First-principles data

formula, space group, case, theory, "distance from the H atom to its nearest neighbour, As (charge +1) [Å]", "distance from the H atom to its nearest neighbour, Al (charge -1) [Å]"
ordered Ga₀.₈₇₅Al₀.₁₂₅As, "F4̄3m, #216", "H interstitial, an ordered alloy", HSE06 hybrid DFT, 1.53, 1.71
ordered AlSb₀.₁₂₅As₀.₈₇₅, "F4̄3m, #216", "H interstitial, an ordered alloy", DD-RSH-CAM, 1.57, 1.88